DFT-LDA run on Mo2S2Se2Te2W in P3m1 (remark: doubtful: the gap is so narrow that the bands may be crossed or inverted) finished: computed E_g (direct) = 0.224 eV
r2SCAN0 run on As2BeGeNa2 in P3m1 finished: computed E_g (direct) = 2.712 eV, median photon energy of the optical transitions = 5.082 eV
MS1 run on chlorothiazide (C7H6ClN3O4S2) in P1, +1.5% equibiaxial strain in (001) finished: computed E_g (direct) = 3.874 eV
r2SCAN+rVV10 run on Cd3Mg2S3Se2 in Imm2, under uniaxial strain of +1% in the [001] direction, other dimensions fixed finished: computed E_g (direct) = 1.774 eV
mTASK run on AlBe2GaN6Si2 in P1 finished: computed E_g (direct) = 6.169 eV
HSE06+D3(BJ) run on BiAt3 in R-3 finished: computed E_g (direct) = 2.398 eV, directionally averaged hole effective mass (harmonic mean) = 0.674 m_0
LAK run on Au2CdGeS4 in Pmn2_1, in the unit cell of Ag2CdGeS4 finished: computed E_g (direct) = 1.894 eV
r2SCANh run on Li3NbS2Se2 in Cmm2, -0.8% equibiaxial strain in (100) finished: computed E_g (direct) = 3.732 eV
HSE06 hybrid DFT run on Mg2S4Sn in I-42m, +2.4% equibiaxial strain in (100) finished: computed E_g (direct) = 3.625 eV, strain energy = 3.377 meV per atom, mean in-plane stress (negative in compression) = 0.891 GPa [lab value: unstrained Mg2S4Sn (orthorhombic, Pnma): band gap 2.05 eV (approximate)]
DFT-LDA run on C12H12N2Te2 in P-1, at 1 GPa (remark: doubtful: the cell isn't fully relaxed) finished: computed E_g (direct) = 1.050 eV
HSE06 hybrid DFT run on CdMgO2 in I-42d finished: computed E_g (direct) = 2.663 eV
vdW-DF-cx run on Ba2I6Sr in P-62m, uniaxial strain ε = -1.6% along [11-20] finished: computed E_g (direct) = 2.988 eV